We ran r²SCAN on a Cu₂MgO₃(001) slab (Pmmn, #59) and found that its molecular H₂ adsorption energy (DFT, r2SCAN) is -0.11 eV.